Within GGA-PBE, samarium borate (Pnma) is found to have a bulk modulus K of 114 GPa.